First-principles data

Compound	Space group	Case	Method	Remark	Mean spacing of the layers [Å]
WMo4S5Se5	Cm	-	r²SCAN+D3(BJ)	-	6.356
ZrSnS4	P21/m	-	HSE06+D3	-	6.071
ZrSeTe	C2/m	-	r²SCAN+D3(BJ)	-	6.523
Sb2STe2	P2/m	-	HSE06+D3	-	10.16
V2CdBr6	C2/m	-	HSE06+D3	not the ground state	6.367
HfZrV2Se8	C2/m	-	r²SCAN+D3(BJ)	-	6.110
tolbachite (copper(II) chloride)	-	-	rev-vdW-DF2	-	5.669
TiS2I2	C2/m	-	r²SCAN+D3(BJ)	-	6.877
SnGeS2Se2	Cm	-	HSE06+D3	-	6.169
SnPt2O6	C2/m	-	HSE06+D3	-	4.352
BiSe2	C2/m	-	HSE06+D3	-	4.828
Ta2Mo3S10	Cm	-	r²SCAN+D3(BJ)	-	6.030
zinc molybdate	C2/c	-	r²SCAN+rVV10	-	6.159
MnS5F	P1	-	rVV10	-	7.323
CeH2P2O6	P-3m1	2D slab, 3-layer	r²SCAN+D3(BJ)	doubtful	5.314
NbMo2Se6	Cm	-	r²SCAN+D3(BJ)	-	6.344
SnH2F2	P21	-	rVV10	-	5.438
HfVS2Te2	P2/m	-	rev-vdW-DF2	-	6.400
TaW2SnS8	Cm	-	r²SCAN+D3(BJ)	-	6.112
Hf2Ti2Se7Te	Pm	-	r²SCAN+D3(BJ)	-	6.241
Ga4Se3S	Cm	-	r²SCAN+D3(BJ)	-	7.958
WMoS3Se	P2/m	-	HSE06+D3	-	6.357
Hf2Zr2S7Se	Cm	-	r²SCAN+D3(BJ)	-	5.909
Cu2Sb2S5	C2/m	-	r²SCAN+D3(BJ)	-	8.275